Calculated properties

At the HSE06 hybrid DFT level, Ba3AlHO4 [I4/mcm, tetragonal] shows a calculated minimum direct energy gap of 5.15 eV.
According to r2SCAN meta-GGA, TlTi2TaS6 [P-31m] has a B0 of 36 GPa.
According to a hydrogen-like model (on r2SCAN's band mass), an interstitial lithium atom (Li_{i}) in ordered Ga0.25Al0.75N [I-42m, tetragonal] (remark: a hydrogen-like estimate) has a donor energy level below the bottom of the conduction band of 0.08 eV and a depth ΔE of the deepest defect level from the closer of Ec and Ev of 0.08 eV.
According to r2SCAN meta-GGA, K4In4Ta5W3O24 [R3m] (remark: the magnetic order is undecided) has a maximum local magnetic moment of 0.23 Bohr magnetons, a saturation magnetisation μ_0M_s of 0.04 T, an absolute value of the spin polarization at EF of 61 % and an E(lowest non-FM order) − E(FM) of 0.5 meV per magnetic atom.
According to r2SCAN meta-GGA, W4NiIr3 [Amm2, orthorhombic] has a magnetic moment per atom of 0.00 μB/atom.
According to r2SCAN+rVV10, KW3Te3 [P63/m, hexagonal] has a B0 of 37 GPa.
At the DFT-LDA level, Sc4NbGe3(4 1 1) [I4/mcm, tetragonal] shows a workfunction of 3.86 eV.
At the r2SCAN meta-GGA level, Mn3Pd6Pb [C2/m, monoclinic] shows a formation energy per atom of -0.43 eV/atom.